Simulation summary

r2SCAN+rVV10 gives the (11-20) surface plane of trigonal AlScN2 (P3m1) (10.0 Å thick layer) an IP of 4.47 eV.
HSE06@PBE predicts that a neutral oxygen vacancy defect (site 6 of 6) in orthorhombic Zr3HfO8 (Pmm2) (supercell of 24 atoms) has a calculated largest eigenvalue gap in the neighborhood of the Fermi level of 3.449 eV and a calculated energy of the lowest unoccupied state relative to the highest occupied state of 1.837 eV.
DFT (r2SCAN) predicts that a neutral gallium antisite on the scandium site in trigonal Ga2InScSe6 (P-3m1) (supercell of 40 atoms) has an electronic DOS in a window of about ±0.4 eV centered on the Fermi energy of 0.253 states/eV per atom.
DFT-PBE gives the (11-20) surface plane of trigonal Al2GaSb3 (P3m1) (6.6 Å thick layer) a conduction band minimum below the vacuum level of 4.73 eV.
DFT-PBEsol gives the (010) surface of HgP4 (P21/c) (10.4 Å film) a conduction band minimum below the vacuum level of 4.47 eV.
DFT-PBE gives a neutral nitrogen vacancy defect (site 3 of 4) in trigonal MoWN2 (P3m1) (pure-element reservoirs, 32-atom supercell) (remark: doubtful: it includes the strain energy of another functional's geometry) a formation energy of 0.99 eV.
DFT-PBE gives a neutral copper interstitial defect in rhombohedral GaIn3O6 (R3) (supercell of 40 atoms) a maximum atomic displacement in the host lattice of 0.332 angstrom.
DFT-PBE predicts that hexagonal InMg5 (P-62m) has a V/N of 23.0 Å³/atom.